Computed values

With DFT (r2SCAN), we obtain for the F 1s core level of CaF2 (space group Fm-3m) (reference: LiF, in space group 225) a XPS binding energy shift of -0.40 eV, a core-level shift in the initial-state approximation of 0.11 eV and a final-state contribution to the CLS of -0.52 eV.